Task: estimate the WC result for tetragonal FeMoCoPt [P4/nmm] (m/n superlattice, m = 1, n = 1).
Answer: net moment 0.94 μB/atom

Task: estimate the WC result for tetragonal Sc2Ti2GaGe [P4mm] (m/n superlattice, m = 1, n = 1).
Answer: net moment 0.00 μB/atom

Q: What does r²SCAN give for rhombohedral Pt2CoNi2Al3 [R3m]?
A: The net moment is 0.23 μB/atom.

Task: estimate the PBEsol result for tetragonal MnFePt2Ni4 [P-4m2] (m/n superlattice, m = 1, n = 1).
Answer: net moment 1.02 μB/atom

Q: What does MS2 give for orthorhombic MoIrCo2 [Ama2]?
A: The net moment is 0.50 μB/atom.

Task: estimate the optB88-vdW+U result for Gd2SbO2 [I4/mmm].
Answer: net moment 2.80 μB/atom

Task: estimate the HSE06 result for NaLiTiCrSe4 [P2/m] (1 + 1 superlattice).
Answer: net moment 0.50 μB/atom

Q: What does HISS give for orthorhombic Ru2NiPt8Au [Pmm2] (m/n superlattice, m = 1, n = 1)?
A: The net moment is 0.84 μB/atom.